Q: What does HSE06 hybrid DFT give for technetium incorporated on the aluminum sublattice (TcAl) in sapphire (Al<sub>2</sub>O<sub>3</sub>) (charge +2, spin 1, about C1 symmetry, nucleus: O with 3 Al at 1.91 to 2.07 Å and 1 Tc at 1.99 Å, 1.99 Å from the atom with the most spin)?
A: The ¹⁷O isotropic hyperfine coupling constant is -1.51 MHz, the anisotropic ¹⁷O hyperfine coupling constant b (A∥ = a + 2b) is -3.45 MHz, the eQV_zz/h at the ¹⁷O nucleus is 3.30 MHz, the asymmetry parameter η is 0.47, the Voronoi spin population of the atom is 0.038 electrons and the site-projected net spin of p character (PAW sphere) is 0.018 electrons.

Q: What does HSE06 hybrid DFT give for Cl on O's site next to interstitial H in monoclinic ZrO2 (P21/c) (charge -1, spin 1/2, on the O site with 3 Zr at a mean 2.09 Å, about C1 symmetry, nucleus: O with 4 Zr at 2.12 to 2.27 Å, 2.12 Å from the atom with the most spin)?
A: The ¹⁷O isotropic hyperfine coupling constant is 1.44 MHz, the anisotropic ¹⁷O hyperfine coupling constant b (A∥ = a + 2b) is -6.18 MHz, the eQV_zz/h at the ¹⁷O nucleus is -0.46 MHz, the asymmetry parameter η is 0.58, the Voronoi spin population of the atom is 0.063 electrons and the site-projected net spin of p character (PAW sphere) is 0.015 electrons.

Q: What does HSE06 hybrid DFT give for Al on Hf's site next to Ta on Hf's site in HfZrO4 (Pc) (polar orthorhombic phase, Hf and Zr in alternate (001) planes, charge -1, spin 1/2, about C1 symmetry, nucleus: O with 1 Ta at 2.04 Å, 1 Zr at 2.12 Å and 1 Hf at 2.16 Å, 2.04 Å from the atom with the most spin)?
A: The ¹⁷O isotropic hyperfine coupling constant is 4.14 MHz, the anisotropic ¹⁷O hyperfine coupling constant b (A∥ = a + 2b) is -3.68 MHz, the eQV_zz/h at the ¹⁷O nucleus is 2.57 MHz, the asymmetry parameter η is 0.10, the Voronoi spin population of the atom is 0.042 electrons and the s-orbital spin population in the atom's PAW sphere is -0.001 electrons.

Q: What does r²SCAN on HSE06 geometries give for an indium–indium defect pair (InHf–InHf) in baddeleyite-type HfO<sub>2</sub> (charge -1, spin 1/2, about C1 symmetry, nucleus: O with 2 Hf at 2.01 to 2.04 Å and 1 In at 2.22 Å, 2.74 Å from the atom with the most spin) (remark: this charge is never the stable one; in a test radical the isotropic part was over 25% off the all-electron value)?
A: The ¹⁷O isotropic hyperfine coupling constant is -9.54 MHz and the anisotropic ¹⁷O hyperfine coupling constant b (A∥ = a + 2b) is -10.8 MHz.

Q: What does PBEsol on HSE06 geometries give for a zirconium–beryllium defect pair (ZrGa–BeGa) in monoclinic Ga<sub>2</sub>O<sub>3</sub> (charge +1, spin 1/2, on the Ga site with 4 O at a mean 1.84 Å and the Ga site with 6 O at a mean 2.00 Å, about C1 symmetry, nucleus: O with 1 Be at 1.60 Å and 2 Ga at 1.83 to 1.94 Å, 2.66 Å from the atom with the most spin)?
A: The ¹⁷O isotropic hyperfine coupling constant is -4.39 MHz, the anisotropic ¹⁷O hyperfine coupling constant b (A∥ = a + 2b) is -12.9 MHz, the eQV_zz/h at the ¹⁷O nucleus is 4.39 MHz and the Voronoi spin population of the atom is 0.082 electrons.

Q: What does PBEsol on HSE06 geometries give for cobalt incorporated on the hafnium sublattice (CoHf) in hafnon (HfSiO<sub>4</sub>) (charge -2, spin 3/2, about Cs symmetry, nucleus: O with 1 Si at 1.61 Å, 1 Co at 2.15 Å and 1 Hf at 2.16 Å, 2.15 Å from the atom with the most spin, mean of 2 alike)?
A: The ¹⁷O isotropic hyperfine coupling constant is -16.2 MHz, the anisotropic ¹⁷O hyperfine coupling constant b (A∥ = a + 2b) is -2.38 MHz and the Voronoi spin population of the atom is 0.040 electrons.

Q: What does PBEsol on HSE06 geometries give for B on Si's site next to S on O's site in α-quartz SiO2 (P3221) (charge 0, spin 1/2, about C1 symmetry, nucleus: O with 1 B at 1.37 Å and 1 Si at 1.60 Å, 2.96 Å from the atom with the most spin)?
A: The ¹⁷O isotropic hyperfine coupling constant is -2.93 MHz, the anisotropic ¹⁷O hyperfine coupling constant b (A∥ = a + 2b) is -5.29 MHz, the eQV_zz/h at the ¹⁷O nucleus is -5.97 MHz and the Voronoi spin population of the atom is 0.034 electrons.

Task: estimate the PBEsol on HSE06 geometries result for an aluminum–aluminum defect pair (AlY–AlY) in cubic Y<sub>2</sub>O<sub>3</sub> (charge +1, spin 1/2, on the Y site with 6 O at a mean 2.28 Å and the Y site with 6 O at a mean 2.28 Å, about C1 symmetry, nucleus: O with 1 Al at 1.85 Å and 3 Y at 2.34 to 2.38 Å, 2.48 Å from the atom with the most spin) (remark: a lower, rearranged state exists).
Answer: ¹⁷O isotropic hyperfine coupling constant -19.3 MHz, anisotropic ¹⁷O hyperfine coupling constant b (A∥ = a + 2b) -22.5 MHz, eQV_zz/h at the ¹⁷O nucleus -1.67 MHz and Voronoi spin population of the atom 0.143 electrons